DFT results

outward hydrogen transport at the (111)-oriented molybdenum surface, adsorbed hydrogen at 9.7 atoms/nm² (5 per cell), the least strongly bound atom going from its preferred site ≤2.15 Å deep to its preferred surface site, co-adsorbates left on the surface, classical hopping without tunneling / r²SCAN+rVV10 + harmonic transition-state theory on rescaled rev-vdW-DF2 geometries and vibrations (remark: not checked against measurements) / decadic logarithm of the 200 °C rate coefficient in s⁻¹ 10.3 / decadic logarithm of the 300 °C rate coefficient in s⁻¹ 10.8 / decadic logarithm of the 400 °C rate coefficient in s⁻¹ 11.2